{"compound": "LiNi3O6", "space_group": "R3", "method": "r2SCAN meta-GGA", "magnetization M [μB/atom]": 0.10}
{"compound": "trigonal lithium cobalt hydride LiCo2H2", "space_group": "P-3m1, No. 164", "method": "r2SCAN meta-GGA", "density [g/cc]": 5.47, "E_coh per atom [eV/atom]": 3.25, "total density of states (TDOS) at EF [per eV per atom]": 0.326}
{"compound": "orthorhombic ZnICl", "space_group": "Pmm2, No. 25", "method": "r2SCAN+rVV10", "E_f [eV/atom]": -1.01}
{"compound": "monoclinic CuCd(OH)4", "space_group": "P21, No. 4", "method": "r2SCAN+rVV10", "mean atomic volume [Å^3/atom]": 8.7}